DFT results

Compound  Symmetry  Functional  Bulk modulus [GPa]
Ag₂SiTe₃  Cmc2₁  r2SCAN+rVV10  48
PrNiGe2  Cmcm  r2SCAN  104
potassium mercury oxide (K₂HgO₂)  I4/mmm  r2SCAN  34
zirconium monoboride  Pnma  r2SCAN  177
SrZn2As2  P-3m1  r2SCAN+rVV10  64
NaScP2O7  P21/c  r2SCAN+rVV10  63
platinum zinc germanide (PtZnGe)  F4̄3m  r2SCAN  133
intermetallic Y₂Cu₂Sn  P4/mbm  r2SCAN  80
intermetallic MgTiRh  P4/nmm  r2SCAN+rVV10  103
Ba3Ga2N4  Pnna  r2SCAN  80
iron ditelluride  Pa3̄  r2SCAN  35
intermetallic YZn₃  Pnma  r2SCAN  81
niobium cobalt germanide (Nb₄CoGe)  P4/mcc  r2SCAN  194
Pd2InSe3  P-3m1  r2SCAN  56
magnesium zinc iron telluride (Mg₂₃Zn₈FeTe₃₂)  P4̄2m  r2SCAN+rVV10  42
intermetallic PaCo₃  Pm3̄m  r2SCAN  181
intermetallic Ta₅Nb₂W₅  C2/m  r2SCAN  242
intermetallic Pd₁₅AgSn₄  P4/mmm  r2SCAN  164
Ba₃Si₂As₄  C2/c  r2SCAN+rVV10  43
KNa3Al4S6  C2/m  r2SCAN+rVV10  39
ilmenite CoMnO₃  -  r2SCAN  204
lanthanum ruthenium aluminum germanide (LaRuAl₄Ge₂)  P4/mmm  r2SCAN+rVV10  100
Nb3Be2B2  Immm  PBEsol  232
silver manganese fluoride (Ag₃MnF₇)  Cm  r2SCAN+rVV10  55